Relaxed structures from a DFT study of Bi on Hf's site in HfSiO4 (I41/amd)

They can include metastable forms and reference structures, such as a clean host or a free molecule. Learned potentials proposed many of the starting structures, and made any amorphous part.

A periodic cell (BiHf29O120Si30, charge -1), relaxed in HSE06:
180
Lattice="9.8718 3.2906 8.9562 3.2906 -9.8718 -8.9562 -3.2906 9.8718 -8.9562" pbc="T T T"
O -0.001 0.362 -16.592
Si 0 1.645 -15.621
O 1.222 -1.686 -15.239
O 1.22 1.646 -14.548
Hf 3.295 1.65 -14.177
O 3.291 -0.423 -13.772
O -0.001 3.729 -13.104
Si 3.297 -1.627 -12.69
Hf 0 1.645 -12.678
O 2.079 -4.903 -12.283
O 4.504 1.649 -12.274
O 2.081 1.652 -12.259
O 2.082 -1.607 -11.62
O 4.512 -1.603 -11.62
Si 3.289 -4.842 -11.202
Si 3.295 1.662 -11.194
Hf -0.015 4.938 -11.199
O 0.001 0.433 -10.777
O 6.592 0.43 -10.777
O 6.571 2.848 -10.792
O -0.001 2.858 -10.777
O 3.293 -3.611 -10.157
O 3.286 -5.978 -10.073
O 3.3 0.458 -10.111
O 3.283 2.871 -10.118
Bi 3.291 -8.227 -9.702
Hf 3.298 -1.606 -9.697
Si 0 1.645 -9.703
Si 6.584 1.646 -9.704
Hf 3.252 4.944 -9.708
O 1.226 -1.638 -9.287
O 5.373 -1.633 -9.286
O -1.226 4.928 -9.287
O 1.188 4.945 -9.294
O 5.256 4.938 -9.248
O 5.377 -4.924 -8.614
O 1.213 1.646 -8.628
O 7.785 1.633 -8.614
O 5.368 1.654 -8.633
O -1.203 8.216 -8.613
Hf 3.289 -4.922 -8.2
Si 6.581 -1.645 -8.209
Hf 3.293 1.661 -8.206
Si -0.016 4.941 -8.211
Si 6.487 4.934 -8.204
O 3.294 -2.841 -7.796
O 3.298 -0.418 -7.783
O 3.252 3.727 -7.785
O 3.249 6.157 -7.785
O 3.291 -6.943 -7.636
O 6.588 -2.856 -7.132
O 6.574 -0.435 -7.132
O -0.007 3.726 -7.146
O 6.548 3.724 -7.122
O -0.003 6.149 -7.131
O 6.553 6.144 -7.124
Hf 6.578 -4.935 -6.718
Si 3.296 -1.638 -6.716
Hf 0 1.645 -6.727
Hf 6.585 1.644 -6.718
Si 3.272 4.942 -6.715
Hf -0.001 8.232 -6.714
O 2.068 -4.895 -6.283
O 4.511 -4.892 -6.281
O 2.084 1.646 -6.301
O 8.652 1.601 -6.281
O 4.507 1.652 -6.316
O 2.079 8.235 -6.3
O 4.502 8.217 -6.3
O 4.507 -1.653 -5.64
O 2.084 -1.64 -5.641
O 8.655 -1.638 -5.64
O 2.069 4.936 -5.633
O 4.491 4.948 -5.646
O 8.652 4.935 -5.592
Si 3.289 -4.925 -5.22
Hf 6.581 -1.645 -5.224
Si 3.302 1.647 -5.229
Si 9.874 1.634 -5.22
Hf -0.005 4.94 -5.228
Hf 6.577 4.931 -5.221
Si 3.291 8.226 -5.224
O 0.001 0.425 -4.857
O -0.001 2.865 -4.857
O 6.576 -6.143 -4.808
O 6.589 -3.719 -4.809
O 6.574 0.429 -4.809
O 6.587 2.852 -4.808
O 0.012 7.026 -4.803
O 6.581 7.004 -4.816
O 9.828 -3.716 -4.168
O 3.334 0.425 -4.168
O 3.332 2.867 -4.166
O 3.284 -3.72 -4.133
O 9.879 0.429 -4.133
O 9.872 2.852 -4.148
O 3.282 7.015 -4.148
O 3.3 9.438 -4.149
Si 0 1.645 -3.784
Si 6.574 -4.931 -3.733
Hf 3.292 -1.642 -3.731
Hf 9.871 -1.649 -3.731
Si 6.589 1.64 -3.733
Hf 3.285 4.935 -3.735
Si 6.575 8.208 -3.734
O 1.212 -1.679 -3.327
O 5.371 -1.652 -3.317
O 7.792 -1.639 -3.317
O 5.368 4.933 -3.318
O 7.791 4.929 -3.303
O 1.208 4.964 -3.325
O 1.283 1.644 -2.812
O 5.353 -4.929 -2.665
O 7.777 -4.933 -2.653
O 5.385 1.642 -2.653
O 7.809 1.638 -2.666
O 5.36 8.185 -2.664
O 7.79 8.188 -2.664
Hf 9.858 -4.937 -2.248
Si 6.581 -1.645 -2.24
Hf 3.304 1.647 -2.248
Hf 9.887 1.643 -2.243
Si 6.576 4.92 -2.237
Hf 3.291 8.226 -2.24
O 3.281 -2.859 -1.816
O 9.859 -2.849 -1.835
O 3.303 -0.441 -1.835
O 9.881 -0.432 -1.816
O 3.301 3.733 -1.836
O 3.28 6.151 -1.821
O 6.569 -2.854 -1.163
O 6.594 -0.437 -1.163
O 6.589 3.71 -1.162
O 6.572 6.123 -1.155
O 6.579 10.192 -1.201
Hf 6.62 1.637 -0.752
Si 3.29 -1.642 -0.745
Si 9.873 -1.648 -0.745
Si 3.288 4.935 -0.748
Hf 6.573 8.188 -0.741
O 10.914 -4.941 -0.375
O 2.249 1.65 -0.375
O 4.616 1.643 -0.292
O 8.684 1.636 -0.338
O 4.499 8.214 -0.329
O 8.657 -1.656 0.328
O 4.505 -1.634 0.328
O 11.075 -1.635 0.343
O 4.504 4.927 0.323
O 8.659 4.935 0.328
Hf 6.581 -1.645 0.748
Si 9.888 1.641 0.745
Si 3.384 1.647 0.753
Hf 6.579 4.921 0.75
Hf 6.583 11.503 0.756
O 6.623 0.424 1.171
O 6.62 2.854 1.171
O 6.574 6.999 1.173
O 6.578 9.422 1.16
O 3.319 0.437 1.832
O 9.875 0.432 1.825
O 3.324 2.857 1.835
O 9.879 2.855 1.81
Hf 9.873 -1.651 2.242
Si 6.599 1.639 2.241
Si 6.576 8.219 2.241
O 5.365 4.929 2.641
O 7.788 4.935 2.655
O 5.381 1.633 3.311
O 7.803 1.645 3.323
O 7.788 8.221 3.315
Hf 9.877 1.641 3.728
Si 6.57 4.934 3.727
O 9.86 -0.445 4.153
O 6.54 3.714 4.79
Hf 6.587 1.646 5.221
O 8.664 1.617 5.632
O 8.588 4.937 6.144
Si 9.874 1.551 6.711
O 9.877 2.687 7.839

A periodic cell (BiHf29O120Si30, net moment 1 μB), relaxed in HSE06:
180
Lattice="9.8718 3.2906 8.9562 3.2906 -9.8718 -8.9562 -3.2906 9.8718 -8.9562" pbc="T T T"
O 0 0.396 -16.665
Si 0 1.645 -15.633
O 1.216 -1.667 -15.248
O 1.217 1.646 -14.567
Hf 3.294 1.648 -14.173
O 3.291 -0.43 -13.768
O -0.003 3.727 -13.102
Si 3.295 -1.638 -12.689
Hf 0 1.645 -12.675
O 2.078 -4.924 -12.278
O 2.081 1.649 -12.264
O 4.503 1.649 -12.273
O 2.083 -1.631 -11.613
O 4.507 -1.629 -11.613
Si 3.289 -4.884 -11.205
Si 3.294 1.655 -11.193
Hf -0.01 4.939 -11.196
O 0.002 0.433 -10.778
O 6.588 0.433 -10.779
O -0.002 2.858 -10.778
O 6.578 2.854 -10.787
O 3.288 -6.053 -10.08
O 3.291 -3.677 -10.13
O 3.297 0.446 -10.115
O 3.289 2.866 -10.118
Bi 3.291 -8.226 -9.702
Hf 3.296 -1.622 -9.701
Si 0 1.645 -9.703
Si 6.585 1.647 -9.704
Hf 3.267 4.941 -9.704
O 1.22 -1.643 -9.288
O 5.371 -1.639 -9.287
O -1.22 4.934 -9.288
O 1.199 4.942 -9.29
O 5.322 4.937 -9.275
O 5.371 -4.93 -8.619
O 1.212 1.647 -8.627
O 7.792 1.64 -8.619
O 5.371 1.651 -8.629
O -1.209 8.223 -8.618
Hf 3.289 -4.908 -8.192
Si 6.581 -1.645 -8.21
Hf 3.293 1.655 -8.21
Si -0.01 4.939 -8.212
Si 6.53 4.935 -8.2
O 3.293 -2.841 -7.794
O 3.294 -0.421 -7.791
O 3.276 3.728 -7.792
O 3.274 6.152 -7.792
O 3.29 -6.977 -7.709
O 6.583 -2.856 -7.133
O 6.579 -0.434 -7.133
O -0.004 3.726 -7.141
O 6.569 3.724 -7.127
O -0.003 6.148 -7.132
O 6.571 6.146 -7.128
Hf 6.579 -4.933 -6.718
Si 3.293 -1.633 -6.715
Hf 0 1.645 -6.73
Hf 6.583 1.642 -6.718
Si 3.283 4.94 -6.716
Hf 0.002 8.227 -6.715
O 2.074 -4.914 -6.292
O 4.503 -4.913 -6.291
O 2.082 1.648 -6.303
O 8.66 1.622 -6.291
O 4.506 1.65 -6.31
O 2.079 8.229 -6.301
O 4.502 8.224 -6.301
O 2.081 -1.639 -5.64
O 4.505 -1.644 -5.639
O 8.658 -1.646 -5.639
O 2.075 4.937 -5.637
O 4.498 4.942 -5.643
O 8.655 4.935 -5.61
Si 3.288 -4.929 -5.218
Hf 6.581 -1.645 -5.224
Si 3.297 1.648 -5.231
Si 9.874 1.639 -5.218
Hf -0.003 4.939 -5.232
Hf 6.578 4.933 -5.217
Si 3.291 8.226 -5.224
O 6.574 -6.145 -4.809
O 6.58 -3.722 -4.81
O 0 0.428 -4.839
O 6.582 0.431 -4.81
O -0.001 2.862 -4.839
O 6.588 2.854 -4.809
O 0.006 7.019 -4.806
O 6.58 7.011 -4.812
O 9.849 -3.724 -4.158
O 3.314 0.433 -4.158
O 3.313 2.862 -4.157
O 3.286 -3.72 -4.139
O 9.877 0.43 -4.139
O 9.874 2.854 -4.146
O 3.288 7.015 -4.147
O 3.293 9.438 -4.148
Si 0 1.645 -3.772
Si 6.569 -4.933 -3.734
Hf 3.294 -1.643 -3.731
Hf 9.868 -1.647 -3.731
Si 6.593 1.642 -3.734
Hf 3.29 4.938 -3.734
Si 6.577 8.219 -3.733
O 1.212 -1.657 -3.322
O 5.37 -1.647 -3.316
O 7.792 -1.643 -3.316
O 1.21 4.946 -3.321
O 5.369 4.933 -3.317
O 7.791 4.932 -3.308
O 5.357 -4.932 -2.658
O 7.777 -4.934 -2.655
O 1.25 1.646 -2.74
O 5.385 1.643 -2.655
O 7.805 1.641 -2.658
O 5.365 8.21 -2.657
O 7.789 8.212 -2.657
Hf 9.844 -4.937 -2.257
Hf 3.318 1.647 -2.257
Si 6.581 -1.645 -2.239
Hf 9.882 1.643 -2.239
Si 6.578 4.926 -2.237
Hf 3.291 8.227 -2.239
O 3.284 -2.855 -1.82
O 9.866 -2.856 -1.83
O 3.296 -0.435 -1.83
O 9.878 -0.435 -1.82
O 3.294 3.727 -1.831
O 3.284 6.148 -1.823
O 6.575 -2.856 -1.162
O 6.587 -0.435 -1.162
O 6.583 3.716 -1.161
O 6.575 6.135 -1.159
O 6.58 10.258 -1.174
Si 3.289 -1.642 -0.745
Si 9.873 -1.649 -0.745
Hf 6.604 1.64 -0.748
Si 3.287 4.935 -0.747
Hf 6.576 8.203 -0.745
O 10.989 -4.938 -0.369
O 2.174 1.647 -0.369
O 4.55 1.645 -0.319
O 8.673 1.639 -0.334
O 4.501 8.221 -0.33
O 8.66 -1.652 0.33
O 4.503 -1.639 0.33
O 11.081 -1.642 0.338
O 4.501 4.93 0.327
O 8.659 4.934 0.329
Hf 6.581 -1.645 0.746
Si 9.881 1.642 0.744
Hf 6.578 4.926 0.747
Si 3.342 1.646 0.756
Hf 6.583 11.489 0.764
O 6.598 0.429 1.165
O 6.596 2.853 1.165
O 6.577 7.003 1.166
O 6.579 9.423 1.162
O 3.301 0.435 1.828
O 9.875 0.433 1.824
O 3.302 2.858 1.829
O 9.876 2.855 1.815
Hf 9.87 -1.646 2.241
Si 6.589 1.641 2.24
Si 6.578 8.214 2.242
O 5.366 4.931 2.646
O 7.79 4.933 2.653
O 5.373 1.639 3.313
O 7.797 1.645 3.319
O 7.79 8.22 3.316
Hf 9.874 1.642 3.724
Si 6.575 4.933 3.725
O 9.866 -0.438 4.15
O 6.559 3.719 4.799
Hf 6.582 1.643 5.223
O 8.662 1.635 5.635
O 8.622 4.936 6.216
Si 9.873 1.594 6.707
O 9.874 2.762 7.832

A periodic cell (BiHf29O120Si30, charge +1), relaxed in HSE06:
180
Lattice="9.8718 3.2906 8.9562 3.2906 -9.8718 -8.9562 -3.2906 9.8718 -8.9562" pbc="T T T"
O 0 0.433 -16.746
Si 0 1.645 -15.648
O 1.211 -1.648 -15.256
O 1.214 1.645 -14.589
Hf 3.294 1.645 -14.17
O 3.292 -0.435 -13.765
O -0.004 3.723 -13.101
Si 3.293 -1.647 -12.688
Hf 0 1.645 -12.673
O 2.077 -4.95 -12.272
O 2.081 1.647 -12.27
O 4.503 1.649 -12.272
O 2.083 -1.65 -11.608
O 4.502 -1.65 -11.608
Si 3.29 -4.932 -11.209
Si 3.292 1.649 -11.193
Hf -0.005 4.939 -11.192
O 0.002 0.433 -10.779
O 6.584 0.437 -10.781
O -0.002 2.857 -10.779
O 6.586 2.861 -10.781
O 3.29 -6.14 -10.089
O 3.291 -3.743 -10.112
O 3.294 0.436 -10.118
O 3.293 2.861 -10.117
Bi 3.291 -8.226 -9.703
Hf 3.293 -1.635 -9.706
Si 0 1.645 -9.703
Si 6.586 1.648 -9.703
Hf 3.28 4.939 -9.699
O 1.215 -1.648 -9.288
O 5.369 -1.646 -9.288
O -1.216 4.939 -9.288
O 1.209 4.939 -9.287
O 5.388 4.936 -9.293
O 5.363 -4.939 -8.624
O 1.212 1.648 -8.626
O 5.375 1.649 -8.625
O 7.799 1.648 -8.624
O -1.216 8.232 -8.624
Hf 3.289 -4.897 -8.185
Si 6.581 -1.645 -8.211
Hf 3.294 1.651 -8.213
Si -0.004 4.937 -8.212
Si 6.577 4.935 -8.196
O 3.29 -7.014 -7.79
O 3.291 -2.843 -7.793
O 3.292 -0.426 -7.797
O 3.295 3.729 -7.797
O 3.295 6.148 -7.797
O 6.578 -2.857 -7.133
O 6.584 -0.434 -7.133
O -0.001 3.726 -7.135
O 6.596 3.723 -7.133
O -0.004 6.148 -7.133
O 6.595 6.149 -7.133
Hf 6.581 -4.93 -6.718
Si 3.291 -1.63 -6.714
Hf 0 1.645 -6.733
Hf 6.581 1.64 -6.718
Si 3.292 4.938 -6.717
Hf 0.005 8.223 -6.717
O 2.079 -4.933 -6.3
O 4.496 -4.934 -6.3
O 2.078 1.649 -6.304
O 4.505 1.649 -6.305
O 8.666 1.644 -6.3
O 2.079 8.225 -6.302
O 4.502 8.228 -6.302
O 8.66 -1.652 -5.638
O 2.079 -1.639 -5.639
O 4.502 -1.638 -5.638
O 2.081 4.938 -5.64
O 4.506 4.937 -5.642
O 8.658 4.936 -5.633
Si 3.287 -4.935 -5.217
Hf 6.581 -1.645 -5.224
Si 3.292 1.648 -5.232
Si 9.875 1.644 -5.217
Hf 0 4.939 -5.235
Hf 6.578 4.936 -5.214
Si 3.291 8.227 -5.225
O 6.575 -6.147 -4.81
O 6.574 -3.724 -4.811
O 0 0.431 -4.816
O 6.588 0.434 -4.81
O 0 2.859 -4.816
O 6.587 2.857 -4.81
O 0.001 7.011 -4.807
O 6.579 7.017 -4.809
O 3.287 -3.722 -4.144
O 9.87 -3.73 -4.149
O 3.292 0.44 -4.149
O 9.875 0.431 -4.144
O 3.293 2.857 -4.149
O 9.875 2.858 -4.145
O 3.292 7.015 -4.147
O 3.289 9.438 -4.147
Si 0 1.645 -3.757
Si 6.566 -4.935 -3.735
Hf 3.296 -1.645 -3.731
Hf 9.866 -1.645 -3.731
Si 6.596 1.645 -3.735
Hf 3.294 4.941 -3.732
Si 6.579 8.228 -3.732
O 1.213 -1.631 -3.316
O 5.37 -1.642 -3.316
O 7.793 -1.648 -3.316
O 1.213 4.922 -3.316
O 5.369 4.932 -3.316
O 7.791 4.935 -3.314
O 5.362 -4.935 -2.652
O 7.779 -4.935 -2.655
O 1.212 1.646 -2.659
O 5.383 1.645 -2.655
O 7.801 1.644 -2.652
O 5.37 8.231 -2.652
O 7.788 8.231 -2.652
Hf 9.833 -4.937 -2.264
Hf 3.329 1.647 -2.264
Si 6.581 -1.645 -2.238
Hf 9.877 1.642 -2.236
Si 6.58 4.932 -2.237
Hf 3.291 8.227 -2.238
O 3.287 -2.852 -1.824
O 9.875 -2.863 -1.825
O 3.288 -0.427 -1.825
O 9.875 -0.439 -1.824
O 3.285 3.72 -1.825
O 3.287 6.145 -1.825
O 6.581 -2.857 -1.161
O 6.581 -0.433 -1.161
O 6.578 3.72 -1.161
O 6.578 6.145 -1.162
O 6.581 10.325 -1.156
Hf 6.578 8.216 -0.75
Si 3.288 -1.641 -0.746
Si 9.874 -1.65 -0.746
Hf 6.591 1.643 -0.743
Si 3.286 4.934 -0.747
O 11.076 -4.936 -0.36
O 2.086 1.646 -0.36
O 4.483 1.645 -0.337
O 8.663 1.642 -0.331
O 4.503 8.227 -0.331
O 11.087 -1.65 0.332
O 4.499 -1.642 0.332
O 8.663 -1.648 0.332
O 4.497 4.932 0.331
O 8.66 4.934 0.33
Hf 6.581 -1.645 0.745
Si 9.876 1.644 0.744
Hf 6.578 4.931 0.743
Si 3.295 1.646 0.76
Hf 6.583 11.478 0.771
O 6.577 0.434 1.159
O 6.577 2.853 1.159
O 6.58 7.007 1.159
O 6.581 9.425 1.163
O 3.277 0.433 1.823
O 9.875 0.433 1.823
O 3.276 2.859 1.823
O 9.873 2.855 1.821
Hf 9.867 -1.642 2.239
Si 6.58 1.643 2.239
Si 6.581 8.212 2.242
O 5.367 4.932 2.651
O 7.794 4.932 2.652
O 5.366 1.644 3.314
O 7.791 1.644 3.316
O 7.792 8.221 3.317
Hf 9.872 1.642 3.721
Si 6.58 4.933 3.724
O 9.871 -0.43 4.149
O 6.578 3.725 4.807
Hf 6.578 1.64 5.224
O 8.659 1.659 5.64
O 8.66 4.935 6.298
Si 9.872 1.641 6.703
O 9.872 2.85 7.824

A periodic cell (BiHf29O120Si30, charge +1), relaxed in HSE06:
180
Lattice="9.8718 3.2906 8.9562 3.2906 -9.8718 -8.9562 -3.2906 9.8718 -8.9562" pbc="T T T"
O 0.001 0.433 -16.747
Si 0 1.645 -15.649
O 1.212 -1.648 -15.256
O 1.214 1.645 -14.589
Hf 3.294 1.645 -14.171
O 3.293 -0.436 -13.766
O -0.004 3.723 -13.101
Si 3.293 -1.647 -12.689
Hf 0 1.645 -12.673
O 2.078 -4.95 -12.273
O 2.081 1.647 -12.271
O 4.503 1.649 -12.273
O 4.502 -1.65 -11.609
O 2.084 -1.65 -11.609
Si 3.29 -4.932 -11.21
Si 3.292 1.649 -11.194
Hf -0.005 4.939 -11.193
O 0.003 0.433 -10.779
O 6.585 0.436 -10.782
O -0.002 2.857 -10.779
O 6.586 2.861 -10.782
O 3.29 -6.14 -10.089
O 3.291 -3.743 -10.113
O 3.294 0.436 -10.119
O 3.294 2.861 -10.118
Bi 3.291 -8.227 -9.703
Hf 3.294 -1.635 -9.707
Si 0 1.645 -9.703
Si 6.586 1.647 -9.704
Hf 3.281 4.938 -9.7
O 1.216 -1.648 -9.289
O 5.369 -1.646 -9.288
O -1.215 4.939 -9.289
O 1.209 4.939 -9.288
O 5.389 4.936 -9.294
O 5.363 -4.939 -8.625
O 1.212 1.648 -8.627
O 5.375 1.649 -8.626
O 7.799 1.648 -8.625
O -1.215 8.231 -8.625
Hf 3.289 -4.897 -8.185
Si 6.581 -1.646 -8.211
Hf 3.294 1.65 -8.214
Si -0.004 4.937 -8.213
Si 6.577 4.935 -8.197
O 3.29 -7.015 -7.791
O 3.291 -2.843 -7.794
O 3.292 -0.426 -7.798
O 3.295 3.729 -7.798
O 3.295 6.147 -7.798
O 6.578 -2.857 -7.134
O 6.584 -0.434 -7.134
O -0.001 3.726 -7.136
O 6.595 3.723 -7.134
O -0.004 6.148 -7.134
O 6.595 6.148 -7.134
Hf 6.581 -4.931 -6.718
Si 3.291 -1.631 -6.715
Hf 0 1.645 -6.733
Hf 6.581 1.64 -6.718
Si 3.292 4.938 -6.718
Hf 0.005 8.223 -6.717
O 2.079 -4.933 -6.3
O 4.496 -4.934 -6.3
O 2.078 1.649 -6.305
O 4.505 1.648 -6.306
O 8.666 1.643 -6.3
O 2.08 8.225 -6.303
O 4.502 8.228 -6.303
O 8.66 -1.652 -5.639
O 2.08 -1.64 -5.64
O 4.503 -1.638 -5.639
O 2.081 4.938 -5.641
O 4.506 4.937 -5.642
O 8.658 4.936 -5.633
Si 3.288 -4.935 -5.217
Hf 6.581 -1.645 -5.225
Si 3.292 1.648 -5.233
Si 9.875 1.644 -5.217
Hf 0 4.939 -5.236
Hf 6.578 4.936 -5.215
Si 3.291 8.226 -5.225
O 6.576 -6.147 -4.811
O 6.574 -3.724 -4.811
O 0 0.431 -4.817
O 6.588 0.433 -4.811
O 0 2.859 -4.817
O 6.587 2.856 -4.811
O 0.001 7.011 -4.808
O 6.579 7.017 -4.81
O 9.87 -3.73 -4.15
O 3.292 0.439 -4.15
O 3.287 -3.722 -4.144
O 9.875 0.431 -4.144
O 3.293 2.857 -4.15
O 9.876 2.858 -4.145
O 3.292 7.015 -4.147
O 3.289 9.438 -4.147
Si 0 1.645 -3.758
Si 6.566 -4.936 -3.735
Hf 3.296 -1.646 -3.732
Hf 9.866 -1.645 -3.732
Si 6.596 1.645 -3.735
Hf 3.294 4.941 -3.733
Si 6.579 8.228 -3.733
O 1.213 -1.631 -3.317
O 5.37 -1.642 -3.317
O 7.793 -1.648 -3.317
O 1.213 4.922 -3.317
O 5.369 4.932 -3.317
O 7.791 4.934 -3.314
O 5.362 -4.935 -2.652
O 7.779 -4.935 -2.656
O 1.212 1.646 -2.659
O 5.383 1.645 -2.656
O 7.801 1.644 -2.652
O 5.37 8.231 -2.653
O 7.788 8.231 -2.653
Hf 9.833 -4.938 -2.265
Hf 3.33 1.647 -2.265
Si 6.581 -1.645 -2.239
Hf 9.877 1.642 -2.237
Si 6.58 4.932 -2.238
Hf 3.291 8.226 -2.238
O 3.287 -2.852 -1.824
O 9.875 -2.863 -1.825
O 3.288 -0.427 -1.825
O 9.876 -0.439 -1.824
O 3.286 3.72 -1.826
O 3.288 6.145 -1.826
O 6.582 -2.857 -1.162
O 6.581 -0.433 -1.162
O 6.578 3.72 -1.161
O 6.578 6.145 -1.162
O 6.581 10.324 -1.157
Hf 6.579 8.216 -0.751
Si 3.289 -1.641 -0.747
Si 9.874 -1.65 -0.747
Hf 6.592 1.642 -0.743
Si 3.286 4.934 -0.747
O 11.076 -4.937 -0.361
O 2.086 1.646 -0.361
O 4.484 1.645 -0.338
O 8.663 1.642 -0.332
O 4.503 8.227 -0.332
O 11.088 -1.65 0.332
O 4.5 -1.642 0.331
O 8.663 -1.649 0.331
O 4.497 4.932 0.33
O 8.66 4.933 0.329
Hf 6.581 -1.645 0.744
Si 9.876 1.644 0.744
Hf 6.578 4.93 0.743
Si 3.295 1.646 0.759
Hf 6.583 11.478 0.771
O 6.577 0.434 1.158
O 6.577 2.852 1.158
O 6.58 7.007 1.158
O 6.581 9.424 1.162
O 3.278 0.432 1.823
O 9.876 0.433 1.823
O 3.277 2.858 1.822
O 9.873 2.855 1.82
Hf 9.867 -1.642 2.239
Si 6.58 1.643 2.238
Si 6.581 8.211 2.241
O 5.367 4.932 2.65
O 7.794 4.932 2.651
O 5.366 1.644 3.314
O 7.791 1.643 3.315
O 7.793 8.221 3.316
Hf 9.872 1.642 3.72
Si 6.58 4.933 3.723
O 9.871 -0.43 4.148
O 6.578 3.724 4.806
Hf 6.578 1.64 5.223
O 8.659 1.659 5.639
O 8.66 4.935 6.296
Si 9.872 1.641 6.702
O 9.873 2.85 7.823

A periodic cell (BiHf29O120Si30, net moment 1 μB), relaxed in HSE06:
180
Lattice="9.8718 3.2906 8.9562 3.2906 -9.8718 -8.9562 -3.2906 9.8718 -8.9562" pbc="T T T"
O 0.001 0.396 -16.666
Si 0 1.645 -15.634
O 1.217 -1.668 -15.249
O 1.217 1.646 -14.567
Hf 3.294 1.648 -14.174
O 3.292 -0.43 -13.769
O -0.003 3.727 -13.103
Si 3.295 -1.638 -12.69
Hf 0 1.645 -12.676
O 2.079 -4.924 -12.279
O 2.081 1.649 -12.264
O 4.503 1.648 -12.274
O 2.083 -1.631 -11.614
O 4.507 -1.629 -11.614
Si 3.29 -4.885 -11.206
Si 3.294 1.655 -11.194
Hf -0.01 4.938 -11.196
O 0.002 0.433 -10.778
O 6.588 0.433 -10.78
O -0.002 2.858 -10.779
O 6.578 2.854 -10.788
O 3.289 -6.053 -10.081
O 3.292 -3.677 -10.131
O 3.297 0.446 -10.115
O 3.289 2.865 -10.118
Bi 3.291 -8.227 -9.703
Hf 3.296 -1.622 -9.702
Si 0 1.645 -9.703
Si 6.585 1.646 -9.704
Hf 3.268 4.941 -9.705
O 1.221 -1.644 -9.288
O 5.371 -1.64 -9.287
O -1.22 4.934 -9.288
O 1.199 4.942 -9.291
O 5.322 4.937 -9.276
O 5.371 -4.93 -8.62
O 1.213 1.647 -8.628
O 7.792 1.64 -8.62
O 5.371 1.651 -8.63
O -1.209 8.223 -8.619
Hf 3.289 -4.908 -8.193
Si 6.581 -1.645 -8.21
Hf 3.293 1.655 -8.21
Si -0.009 4.939 -8.213
Si 6.53 4.935 -8.2
O 3.293 -2.841 -7.794
O 3.295 -0.422 -7.791
O 3.276 3.728 -7.792
O 3.274 6.152 -7.792
O 3.291 -6.977 -7.71
O 6.583 -2.856 -7.133
O 6.579 -0.435 -7.133
O -0.004 3.726 -7.142
O 6.57 3.724 -7.128
O -0.003 6.148 -7.133
O 6.571 6.146 -7.129
Hf 6.579 -4.933 -6.719
Si 3.294 -1.633 -6.715
Hf 0 1.645 -6.73
Hf 6.583 1.642 -6.719
Si 3.283 4.94 -6.717
Hf 0.002 8.227 -6.716
O 2.074 -4.914 -6.293
O 4.503 -4.913 -6.292
O 2.082 1.648 -6.304
O 4.506 1.65 -6.311
O 8.66 1.622 -6.292
O 2.079 8.229 -6.302
O 4.502 8.223 -6.302
O 2.082 -1.639 -5.641
O 4.505 -1.645 -5.64
O 8.658 -1.646 -5.64
O 2.075 4.936 -5.638
O 4.499 4.942 -5.643
O 8.655 4.935 -5.611
Si 3.288 -4.93 -5.219
Hf 6.581 -1.645 -5.225
Si 3.297 1.648 -5.232
Si 9.875 1.639 -5.219
Hf -0.002 4.939 -5.233
Hf 6.578 4.933 -5.218
Si 3.291 8.226 -5.225
O 6.575 -6.145 -4.81
O 6.58 -3.722 -4.811
O 0.001 0.428 -4.839
O 6.582 0.431 -4.811
O 0 2.862 -4.839
O 6.588 2.854 -4.81
O 0.006 7.019 -4.807
O 6.581 7.011 -4.813
O 9.849 -3.724 -4.158
O 3.314 0.433 -4.158
O 3.313 2.862 -4.158
O 3.286 -3.72 -4.139
O 9.877 0.429 -4.139
O 9.875 2.854 -4.146
O 3.288 7.015 -4.148
O 3.294 9.438 -4.148
Si 0 1.645 -3.772
Si 6.569 -4.933 -3.735
Hf 3.294 -1.643 -3.732
Hf 9.869 -1.647 -3.732
Si 6.594 1.642 -3.735
Hf 3.29 4.938 -3.734
Si 6.577 8.219 -3.734
O 1.212 -1.657 -3.323
O 5.371 -1.647 -3.317
O 7.792 -1.644 -3.317
O 1.21 4.946 -3.322
O 5.369 4.932 -3.318
O 7.791 4.932 -3.308
O 5.358 -4.932 -2.659
O 7.777 -4.934 -2.656
O 1.25 1.645 -2.74
O 5.385 1.643 -2.656
O 7.805 1.641 -2.659
O 5.365 8.21 -2.658
O 7.789 8.212 -2.658
Hf 9.844 -4.938 -2.258
Hf 3.318 1.647 -2.257
Si 6.581 -1.645 -2.24
Hf 9.882 1.642 -2.24
Si 6.578 4.926 -2.238
Hf 3.291 8.226 -2.24
O 3.285 -2.856 -1.821
O 9.866 -2.856 -1.831
O 3.297 -0.435 -1.831
O 9.878 -0.435 -1.821
O 3.294 3.727 -1.832
O 3.284 6.148 -1.824
O 6.576 -2.856 -1.163
O 6.587 -0.435 -1.163
O 6.583 3.715 -1.162
O 6.575 6.135 -1.159
O 6.581 10.258 -1.174
Si 3.29 -1.642 -0.746
Si 9.873 -1.649 -0.746
Hf 6.605 1.64 -0.749
Si 3.287 4.935 -0.748
Hf 6.576 8.203 -0.746
O 10.989 -4.938 -0.37
O 2.174 1.647 -0.37
O 4.55 1.644 -0.32
O 8.673 1.639 -0.335
O 4.501 8.221 -0.331
O 8.66 -1.652 0.33
O 4.503 -1.639 0.33
O 11.081 -1.642 0.337
O 4.501 4.93 0.326
O 8.659 4.934 0.328
Hf 6.581 -1.645 0.746
Si 9.882 1.642 0.743
Hf 6.579 4.926 0.746
Si 3.342 1.646 0.756
Hf 6.583 11.489 0.763
O 6.598 0.429 1.164
O 6.596 2.853 1.164
O 6.577 7.002 1.165
O 6.58 9.422 1.162
O 3.301 0.435 1.827
O 9.875 0.433 1.824
O 3.303 2.857 1.828
O 9.876 2.855 1.814
Hf 9.87 -1.646 2.24
Si 6.589 1.641 2.239
Si 6.579 8.214 2.241
O 5.366 4.931 2.645
O 7.79 4.933 2.652
O 5.374 1.639 3.313
O 7.797 1.644 3.318
O 7.791 8.22 3.316
Hf 9.874 1.642 3.723
Si 6.575 4.933 3.724
O 9.866 -0.438 4.149
O 6.559 3.719 4.798
Hf 6.582 1.643 5.222
O 8.662 1.635 5.635
O 8.622 4.936 6.216
Si 9.873 1.594 6.706
O 9.874 2.762 7.832
